Computed values

compound & space group & case & method & remark & result \\
\hline
clean (0001) surface of ruthenium & - & reaction Hf(OiPr)4 → Hf(OiPr)3* + OiPr* (Hf(OiPr)4 = tetraisopropoxohafnium), surface cell area 1.57 nm², p = 10 Pa & transition-state theory on optB88-vdW//r²SCAN+rVV10 & r2SCAN+rVV10 missed its lab check on sticking probabilities; the saddle may be that of another motion & decadic logarithm of the rate coefficient in s⁻¹ for reaction out of the adsorbed state at 250 °C 7.8 \\
4H-CSi & #186 & Ru at an interstitial site, 4H polytype, charge +2, atom: C with 4 Si at 1.90 to 2.00 Å and 1 Ru at 2.22 Å, 2.2 Å from the defect & r²SCAN ΔSCF & such values missed their lab check & C 1s XPS chemical shift vs. the equivalent site in the defect-free crystal 1.51 eV; ΔE$_{B}$(C 1s) relative to the perfect-crystal C site average 1.54 eV; initial-state contribution to the C 1s core-level shift relative to the same site in the perfect crystal 1.75 eV; screening contribution to the C 1s binding-energy shift with respect to the corresponding site in the pristine crystal -0.24 eV \\
Co vacancy on Si-terminated fluorite CoSi2(311) & - & most stable termination, unreconstructed & PBEsol & not checked against measurements; a lower form of the defect may exist; may depend on the cell's size; this ideal face wouldn't be stable in equilibrium & ΔE$_{f}$^eff vs. stoichiometric bulk at 300 °C -0.09 eV \\
amorphous ternary oxide containing indium and zinc in a mole ratio of 1 to 1 & - & In atom (bonded to 6 O; to 5 O without the defect; 2.95 Å from the defect) at interstitial H (charge -1; as a hydroxyl; nearest metals Zn at 2.5 Å, In at 2.6 Å, In at 2.7 Å, Zn at 2.8 Å and In at 2.8 Å) & r2SCAN & not checked against measurements; a learned potential made the glass; it may ionize in a larger cell; metals trap two of the electrons, and in HSE06 such forms are almost never as stable as charge +1; includes a lasting rearrangement of the glass; without the cell's charged background, about 0.2 eV higher per unit of positive charge; with the core hole its sign may differ & In 1s BE shift (initial state only) vs. mean In BE of the defect-free film 0.16 eV; In 1s BE shift (initial state only, same atom, defective minus pristine) -0.10 eV \\